DFT results

r²SCAN+rVV10 run on Hf₂ON₂ (space group P1) finished: modulus of elasticity in shear = 109 GPa, Young's modulus = 282 GPa
r²SCAN run on (001) SrTi₂Nb₂O₆ surface (space group P4/mmm) finished: work function φ = 2.28 eV
r²SCAN run on LiMg4Sc(PO4)4 (space group P-1) finished: computed band gap = 4.99 eV
r²SCAN run on (0001) In₃Se₄ surface (space group R3̄m) (remark: on (0001), O next to In, H to Se) finished: H₂O dissociation barrier relative to the adsorbed molecule at the r2SCAN level = 1.41 eV, r²SCAN barrier height Eb for dissociative chemisorption of gaseous H₂O = 1.29 eV, r2SCAN dissociative adsorption energy of H₂O (adjacent fragments) = 1.14 eV, r2SCAN TS energy for H₂O dissociation relative to the gas-phase molecule and clean surface = 1.288 eV
r²SCAN+rVV10 run on (110) Cu₂MgSiTe₃S surface (space group Cm) finished: γ_surf = 0.53 J m-2
r²SCAN run on TaIr₂Zn (space group I4/mmm) finished: modulus of elasticity in shear = 114 GPa, Young's modulus = 300 GPa
r²SCAN run on NdPt2B (space group P6222), interstitial H (remark: 4f moments left out) finished: E_bind (single H interstitial) = -0.44 eV, relaxation volume of one H interstitial = 3.8 Å3, change in total magnetic moment of the cell on adding one H atom = 0.00 μ_B
r²SCAN run on YZn3P3 (space group P63/mmc), (10-11) surface (remark: may be polar) finished: γ_surf = 0.90 J m-2
r²SCAN run on (0001) DyGa₃ surface (space group R3̄m) finished: work function φ = 3.99 eV
r²SCAN run on Sr₃NiZn₂ (space group Pnma) finished: average volume per atom = 29.9 Å3/atom
r²SCAN run on Nb₅S₄ (space group I4/m) finished: computed band gap = 0.00 eV
r²SCAN+rVV10 run on NbSeF₉ (space group R3) finished: bulk modulus = 15 GPa